Formula, System, Functional, Remark, Result
OH-terminated amorphous HfO₂ (6.7 OH nm⁻²), "reaction O-H* + Hf(NMe2)4 → O-Hf(NMe2)3* + HNMe2 (Hf(NMe2)4 = tetrakis(dimethylamido)hafnium) at a full inhibitor layer of methoxytrimethylsilane (bound by SiMe3(OMe) + H* → SiC3H9* + CH4O; 2.5 per nm²), in-plane cell area 1.19 nm², pressure of the gas 10 Pa", transition-state theory on optB88-vdW//r2SCAN+rVV10, "not checked against measurements; a surface atom is drawn up, over an unknown barrier; one patch of a glass that a learned potential made; the top may be a constrained point on the way into the layer; with estimated vibrations", Arrhenius activation energy for reaction from the adsorbed state (250 °C) 1.48 eV; log10 of the rate constant from the adsorbed state in s⁻¹ at 250 °C -4.4; log10 of the backward rate constant (s⁻¹) at 250 °C 5.3; log10 of the reactive uptake coefficient at 250 °C -13.4
reaction Ta(N(CH3)2)5(g) + 3 Al(CH3)3(g) → Al3Ta(s) + 5 CH3NCH2(g) + 2 C2H6(g) + 5 CH4(g), -, ωB97M-V with measured sublimation enthalpies and rev-vdW-DF2's formation energy of the solid, this method missed its lab check, reaction enthalpy at 298 K 1.27 eV
C₃H₅NO₂S²⁻ dissolved in water, "singlet; ligand, in any protonation state: L-cysteinate", B3LYP-D4/C-PCM with no outer waters, -, N–H bond length for the most positively charged H 1.023 Å; vibrational zero-point energy 223.6 kJ/mol
α-quartz SiO2(0001) with 9.7 geminal silanols per nm², "C atom (bonded to 3 H and Al; one of 3 alike) of intact adsorbed AlMe3, coverage 0.70 per nm²", PBEsol ΔSCF on r2SCAN+rVV10 geometries, not checked against measurements, C 1s core-level shift with respect to C bound to 3 H and Al in gaseous TMA -1.19 eV